DFT results

Task: estimate the PBEsol with the coupling to phonons result for the cerium rhodium silicide CeRh6Si4 (#187).
Answer: linear specific heat coefficient 12.08 mJ/(mol K²)

Task: estimate the Boltzmann transport with scattering in proportion to the density of states (r2SCAN's bands fitted to HSE06's, with spin-orbit coupling) result for lead telluride (PbTe) (#166) (temperature: 600, bands: hse06, doping: 20).
Answer: S (n-type, 10²⁰ cm⁻³, 600 K, τ ∝ 1/DOS) 5 μV K⁻¹ and thermoelectric power for 10²⁰ holes/cm³ at 600 K in the DOS scattering model -57 μV K⁻¹